Ni$_{2}$CuGa$_{3}$ (P-3m1, No. 164), on the lattice of Ni2CuAl3 / DFT (PBEsol) (remark: without LO-TO splitting) / maximum zone-center phonon frequency (no LO-TO splitting) 228 1/cm
Hf$_{3}$RuCN$_{3}$ (Pm-3m, No. 221) / MACE-MPA-0 (machine-learned potential) / heat of formation -1.17 eV per atom
Sr3In2As4 (C2/m) / DFT (PBEsol) / heat of formation -0.80 eV per atom
VZr2TiN4 (Cmmm) / DFT (r2SCAN) (remark: doubtful) / D$_{calc}$ 6.389 g cm⁻³ / average nearest-neighbour interatomic distance 2.200 Å / unit-cell edge length a 6.269 Å / unit-cell edge length b 8.829 Å / c-axis lattice parameter 3.167 Å / mean V-site bond distance (CN = 6) 2.247 Å
In$_{2}$GaPSb$_{2}$ (P3m1, No. 156) / DFT (r2SCAN) (remark: without LO-TO splitting) / maximum zone-center phonon frequency (no LO-TO splitting) 304 1/cm
1T-niobium(IV) telluride (P-3m1, No. 164), -1.5% uniaxial strain along [1-100] / rVV10 / computed bandgap 0.00 eV [expt.: unstrained NbTe2 (phase not stated): band gap = 0 eV (metallic, no gap)]
ordered AlPSe$_{2.5}$S$_{0.5}$ (Cm, No. 8) / HSE06+D3(BJ) / ΔH$_{mix}$ relative to AlPSe$_{3}$ (C2/m) and AlPS$_{3}$ (C2/m) 33.84 meV per atom
Cs$_{2}$KInBr$_{2}$Cl$_{2}$ (P2/m, No. 10) / DFT (r2SCAN) / V/N 39.8 Å³/atom
CaLa2ZrO6 (R3) / DFT (r2SCAN) (remark: doubtful) / hole conductivity effective mass (directional harmonic mean) 2.410 m0
VPd$_{2}$Zn (P4/mmm, No. 123), on the lattice of VPd2Au / DFT (r2SCAN) / ρλ perpendicular to the c-axis 10.99 10⁻¹⁶ Ω m² / (ρλ)_c 11.24 10⁻¹⁶ Ω m²
TaNb$_{5}$N$_{3}$ (Cm, No. 8) / DFT (PBEsol) / lowest Γ-point phonon frequency excluding acoustic modes (imaginary reported as negative) 135.8 1/cm / electron-phonon coupling strength λ 0.383 / mean free path of electrons at 300 K 5.775 nm
ordered Mg$_{0.5}$Cd$_{0.5}$Al$_{2}$O$_{4}$ (F-43m, No. 216) / r²SCAN+D3(BJ) / static dielectric constant ε$_{0}$ 8.4